First-principles data

wurtzite InAs; r2SCAN; elastic constant C44: 23.20 GPa; Poisson's ratio (Hill average): 0.287; Vickers hardness (empirical estimate): 4.287 GPa; longitudinal speed of sound in a polycrystal: 4.146 km/s; transverse speed of sound in a polycrystal: 2.266 km/s; elastic Debye temperature: 246.3 K; vs lab value: InAs (F-43m): Poisson's ratio 0.3, Knoop hardness 380 kgf/mm² (25 g load, orientation-dependent), longitudinal speed of sound 4.28 km/s, transverse speed of sound 2.35 km/s, Debye temperature 262 K
trigonal ordered Ge0.75Si0.25 in No. 156, +2.4% (0001) biaxial strain; PBEsol; lattice constant a: 4.056 Å; lattice constant c: 12.94 Å; density: 4.433 g/cm³; mean distance to the nearest neighbour: 2.449 Å; shortest distance from Si to its first shell of neighbours: 2.424 Å; longest distance from Si to its first shell of neighbours: 2.461 Å
tetragonal CrInCN in No. 123; SevenNet-0 (machine-learned potential); lowest optical phonon at the zone centre (negative if imaginary): -272.1 cm⁻¹
orthorhombic ordered Ge0.5Si0.5O2 in No. 65, +1% (001) biaxial strain; rigid-ion Morse (force field); volume: 9.0 Å³/atom